PBEsol+D3(BJ) run on In2SeS (P63mc, No. 186), ultrathin sheet, 2 layers finished: electron affinity = 4.59 eV
LDA run on BaSn2Te3 (Pmc21, No. 26), neutral native tellurium interstitial, 24-atom cell, from the pure elements (remark: doubtful: it includes the strain energy of another functional's geometry) finished: formation energy = 0.42 eV
PBEsol+DMFT run on ZrMn3In6 (Pm, No. 6) finished: computed band gap = 0.00 eV
PBEsol run on ScIrGa2, (110)-oriented film, about 8 Å thick (on the ordered crystal's own axes), with Hf for the outermost Sc finished: work function = 3.83 eV
r2SCAN+D3(BJ)-ATM run on Sc2O (I41/amd), (001) surface, 12.0 Å film finished: computed band gap = 0.00 eV
r2SCAN run on Pd11In5 (P2/m, No. 10) finished: lattice constant a = 5.654 Å, lattice constant b = 4.106 Å, lattice constant c = 11.28 Å
BEEF-vdW run on Ti7MoCN3 (Cm, No. 8), neutral titanium vacancy (site 6 of 7), 36-atom cell, from the pure elements (remark: doubtful: it includes the strain energy of another functional's geometry) finished: formation energy = 3.94 eV
r2SCAN run on La3Ir2PtSn3 (P-62m, No. 189) finished: computed band gap = 0.00 eV